DFT results

With HSE06 with spin–orbit coupling, we obtain for the CdS0.75Te0.25/GaSb heterojunction (substrate: GaSb(110)) (remark: this method failed a lab check: barrier for electrons) an electron barrier from the first layer into the second of 0.596 eV.
Calculations on GaAs0.375Sb0.625/In0.25Al0.125Ga0.625As on GaAs0.625Sb0.375(001) with HSE06 with spin–orbit coupling yield an electron barrier from the first layer into the second of -0.342 eV, a hole barrier from the first layer into the second of 0.608 eV, a calculated first layer's gap of 0.682 eV and a calculated second layer's gap of 0.947 eV.
With HSE06 with spin–orbit coupling, we obtain for the Si0.03125Ge0.96875/Si0.15625Ge0.84375 heterojunction (substrate: Si(001)) an electron barrier from the first layer into the second of -0.0614 eV, a hole barrier from the first layer into the second of 0.131 eV, a calculated first layer's gap of 0.483 eV and a calculated second layer's gap of 0.552 eV.
With HSE06 with spin–orbit coupling, we obtain for the Zn0.375Mg0.625S/ZnS heterojunction (substrate: ZnS(001)) an electron barrier from the first layer into the second of -0.0827 eV, a hole barrier from the first layer into the second of -0.521 eV, a calculated first layer's gap of 3.99 eV and a calculated second layer's gap of 3.39 eV.
Calculations on the In0.4375Al0.5625As/In0.4375Ga0.5625As heterojunction (substrate: In0.4375Ga0.5625As(001)) with HSE06 with spin–orbit coupling yield an electron barrier from the first layer into the second of -0.581 eV, a hole barrier from the first layer into the second of -0.302 eV, a calculated first layer's gap of 1.59 eV and a calculated second layer's gap of 0.710 eV.
With HSE06 with spin–orbit coupling, we obtain for MgS0.125Se0.0625Te0.8125/Cd0.75Mg0.25Te on CdTe(001) an electron barrier from the first layer into the second of -0.600 eV, a hole barrier from the first layer into the second of -0.453 eV, a calculated first layer's gap of 2.70 eV and a calculated second layer's gap of 1.64 eV.
In the lab, the interface of InP with InAs shows a conduction band offset of 0.5 eV (InP's edge is the higher). With HSE06 with spin–orbit coupling, we obtain for the InP/InAs heterojunction (substrate: InAs0.25P0.75(001)) an electron barrier from the first layer into the second of -0.478 eV, a hole barrier from the first layer into the second of -0.499 eV, a calculated first layer's gap of 1.30 eV and a calculated second layer's gap of 0.318 eV.
Calculations on the In0.4375Ga0.5625As/InAs0.8125P0.1875 heterojunction (substrate: InP(001)) with HSE06 with spin–orbit coupling yield an electron barrier from the first layer into the second of -0.0864 eV, a hole barrier from the first layer into the second of -0.0304 eV, a calculated first layer's gap of 0.627 eV and a calculated second layer's gap of 0.511 eV.
Calculations on the AlAs/AlAs0.3125P0.6875 heterojunction (substrate: GaAs(001)) with HSE06 with spin–orbit coupling yield an electron barrier from the first layer into the second of -0.313 eV, a hole barrier from the first layer into the second of 0.223 eV, a calculated first layer's gap of 1.97 eV and a calculated second layer's gap of 1.88 eV.
With HSE06 with spin–orbit coupling, we obtain for the In0.1875Ga0.8125P/Al0.0625Ga0.9375As heterojunction (substrate: GaAs(110)) an electron barrier from the first layer into the second of -0.184 eV, a hole barrier from the first layer into the second of -0.350 eV, a calculated first layer's gap of 1.91 eV and a calculated second layer's gap of 1.38 eV.
Calculations on the GaAs0.25P0.75/Si0.125Ge0.875 heterojunction (substrate: GaAs0.25P0.75(110)) with HSE06 with spin–orbit coupling (remark: this method failed a lab check: barrier for electrons) yield an electron barrier from the first layer into the second of -0.519 eV.
Calculations on InAs/In0.8125Ga0.1875As on InAs(001) with HSE06 with spin–orbit coupling yield an electron barrier from the first layer into the second of 0.0197 eV, a hole barrier from the first layer into the second of -0.0571 eV, a calculated first layer's gap of 0.300 eV and a calculated second layer's gap of 0.262 eV.
With HSE06 with spin–orbit coupling, we obtain for the In0.1875Al0.8125As/In0.9375Al0.0625As0.3125P0.6875 heterojunction (substrate: InP(001)) an electron barrier from the first layer into the second of -0.547 eV, a hole barrier from the first layer into the second of -0.0569 eV, a calculated first layer's gap of 1.75 eV and a calculated second layer's gap of 1.15 eV.
Experimentally, the interface of GaSb with AlSb has a conduction band offset of 0.5 eV (in size, superlattice, photoemission) and a valence band offset of 0.4 eV (GaSb's edge is the higher, superlattice). Calculations on GaSb/AlSb on InAs0.8125P0.1875(110) with HSE06 with spin–orbit coupling yield an electron barrier from the first layer into the second of 0.151 eV, a hole barrier from the first layer into the second of 0.420 eV, a calculated first layer's gap of 0.662 eV and a calculated second layer's gap of 1.23 eV.
Calculations on the In0.625Al0.3125Ga0.0625As/In0.3125Ga0.6875As0.25P0.75 heterojunction (substrate: In0.375Al0.625As(001)) with HSE06 with spin–orbit coupling yield an electron barrier from the first layer into the second of 0.184 eV, a hole barrier from the first layer into the second of 0.0596 eV, a calculated first layer's gap of 1.05 eV and a calculated second layer's gap of 1.29 eV.
Calculations on In0.0625Al0.9375N/Al0.1875Ga0.8125N on GaN(0001) with HSE06 with spin–orbit coupling yield an electron barrier from the first layer into the second of -0.752 eV, a calculated first layer's gap of 4.72 eV and a calculated second layer's gap of 3.57 eV.
With HSE06 with spin–orbit coupling, we obtain for the Si0.21875Ge0.78125/Si0.9375Sn0.0625 heterojunction (substrate: Si0.9375Sn0.0625(001)) an electron barrier from the first layer into the second of -0.348 eV, a hole barrier from the first layer into the second of 0.566 eV, a calculated first layer's gap of 0.741 eV and a calculated second layer's gap of 0.959 eV.
With HSE06 with spin–orbit coupling, we obtain for the In0.9375Ga0.0625As0.9375Sb0.0625/In0.75Ga0.25As0.8125Sb0.1875 heterojunction (substrate: InAs(001)) an electron barrier from the first layer into the second of 0.0887 eV, a hole barrier from the first layer into the second of -0.126 eV, a calculated first layer's gap of 0.202 eV and a calculated second layer's gap of 0.164 eV.
With HSE06 with spin–orbit coupling, we obtain for the Zn0.3125Cd0.6875Se/Cd0.4375Mg0.5625S0.9375Se0.0625 heterojunction (substrate: Cd0.4375Mg0.5625S0.9375Se0.0625(001)) an electron barrier from the first layer into the second of 0.578 eV, a hole barrier from the first layer into the second of 1.05 eV, a calculated first layer's gap of 1.52 eV and a calculated second layer's gap of 3.14 eV.
Calculations on the Al0.9375Ga0.0625N/Al0.625Ga0.375N heterojunction (substrate: AlN(0001)) with HSE06 with spin–orbit coupling yield an electron barrier from the first layer into the second of -0.502 eV, a calculated first layer's gap of 5.47 eV and a calculated second layer's gap of 4.69 eV.
Calculations on the Si0.96875Sn0.03125/Si0.21875Ge0.78125 heterojunction (substrate: Si(001)) with HSE06 with spin–orbit coupling yield an electron barrier from the first layer into the second of 0.299 eV, a hole barrier from the first layer into the second of -0.680 eV, a calculated first layer's gap of 0.971 eV and a calculated second layer's gap of 0.590 eV.
With a dielectric-dependent hybrid with spin–orbit coupling, we obtain for the CaSn0.5Ti0.5O3/Ca0.5Pb0.5Sn0.5Ti0.5O3 heterojunction (substrate: SrTiO3(001)) (remark: this method failed a lab check: barrier for electrons) an electron barrier from the first layer into the second of -0.276 eV.
With HSE06 with spin–orbit coupling, we obtain for the In0.125Ga0.875As0.375Sb0.625/GaAs0.3125Sb0.6875 heterojunction (substrate: InP(001)) an electron barrier from the first layer into the second of 0.137 eV, a hole barrier from the first layer into the second of -0.0167 eV, a calculated first layer's gap of 0.531 eV and a calculated second layer's gap of 0.652 eV.
With HSE06 with spin–orbit coupling, we obtain for the In0.1875Al0.125Ga0.6875As0.375P0.625/Al0.625Ga0.375As0.8125P0.1875 heterojunction (substrate: GaAs(001)) an electron barrier from the first layer into the second of -0.0360 eV, a hole barrier from the first layer into the second of 0.140 eV, a calculated first layer's gap of 1.82 eV and a calculated second layer's gap of 1.92 eV.
Calculations on the In0.25Ga0.75As/In0.125Ga0.875As0.75Sb0.25 heterojunction (substrate: GaAs(001)) with HSE06 with spin–orbit coupling yield an electron barrier from the first layer into the second of 0.163 eV, a hole barrier from the first layer into the second of -0.359 eV, a calculated first layer's gap of 0.950 eV and a calculated second layer's gap of 0.754 eV.
Calculations on the Zn0.5625Cd0.4375Se/In0.8125Ga0.1875As0.375P0.625 heterojunction (substrate: InP(110)) with HSE06 with spin–orbit coupling (remark: this method failed a lab check: barrier for electrons) yield an electron barrier from the first layer into the second of -0.0786 eV.
Calculations on the β-Al0.5Ga1.5O3/β-Al0.75Ga1.25O3 heterojunction (substrate: β-Al0.75Ga1.25O3(001)) with a dielectric-dependent hybrid with spin–orbit coupling yield an electron barrier from the first layer into the second of 0.237 eV, a calculated first layer's gap of 5.61 eV and a calculated second layer's gap of 5.94 eV.
Calculations on In0.8125Ga0.1875As/In0.75Al0.25As0.75Sb0.25 on InAs(001) with HSE06 with spin–orbit coupling yield an electron barrier from the first layer into the second of 0.353 eV, a hole barrier from the first layer into the second of -0.0618 eV, a calculated first layer's gap of 0.262 eV and a calculated second layer's gap of 0.554 eV.
Calculations on the GaAs/Al0.375Ga0.625As0.25P0.75 heterojunction (substrate: GaAs(001)) with HSE06 with spin–orbit coupling yield an electron barrier from the first layer into the second of 0.0571 eV, a hole barrier from the first layer into the second of 0.428 eV, a calculated first layer's gap of 1.30 eV and a calculated second layer's gap of 1.79 eV.
Experiment gives the interface of AlP with GaP (zincblende) a valence band offset of 0.55 eV (GaP's edge is the higher). Calculations on the GaP/AlP heterojunction (substrate: GaP(001)) with HSE06 with spin–orbit coupling yield an electron barrier from the first layer into the second of -0.613 eV, a hole barrier from the first layer into the second of 0.599 eV, a calculated first layer's gap of 2.22 eV and a calculated second layer's gap of 2.20 eV.
With HSE06 with spin–orbit coupling, we obtain for the Al0.8125Ga0.1875As/Ge heterojunction (substrate: Ge(110)) (remark: this method failed a lab check: barrier for electrons) an electron barrier from the first layer into the second of -0.112 eV.
With HSE06 with spin–orbit coupling, we obtain for the In0.9375Al0.0625P/In0.3125Ga0.6875P heterojunction (substrate: Al0.875Ga0.125As(001)) an electron barrier from the first layer into the second of 0.318 eV, a hole barrier from the first layer into the second of 0.0340 eV, a calculated first layer's gap of 1.57 eV and a calculated second layer's gap of 1.93 eV.